{"formula": "Mn2ZrSnO6", "sg": "R3", "xc": "LDA+U", "remark": "not the ground state; doubtful: it includes the strain energy of another functional's geometry", "ΔE_mix vs. R3c MnZrO3 and R3c MnSnO3 [meV/atom]": -1.870}